DFT results

the reaction TaH2(NH3)Cp2* → TaH2Cp2* + NH3* on N-terminated ε-TaN(10-11) was studied in rev-vdW-DF2, where its Ta–N distance in the transition state, breaking bond equals 3.80 Å, its transition-state imaginary-mode wavenumber with immobile slab atoms, sign dropped equals 65 cm^-1, its Q_ads^TS (Bader, net) equals -0.77 e and its ΔE_ZPE‡ for the forward reaction equals -0.11 eV.